Computed values

Q: What does RPBE give for the (0001) surface of HfTi12 intermetallic [P63/m] (remark: on (0001), with the saddle 0.35 eV below the gas)?
A: The barrier to splitting gaseous H2O in RPBE is 0.00 eV.

Task: estimate the r2SCAN meta-GGA result for barium tantalum oxide (Ba7Ta8O24) [P-3m1].
Answer: density 8.42 g/cm³, energy above competing phases 72 meV/atom, cohesive energy 6.88 eV/atom and states at Fermi level 0.19 per eV per atom

Q: What does GGA-PBEsol give for the (111) surface of KPtGa6 [P4/mmm]?
A: The surface energy is 0.88 J/m2.

Q: What does G0W0 with spin-orbit coupling give for LuAP (AlLuO3)?
A: The theoretical band gap is 8.72 eV.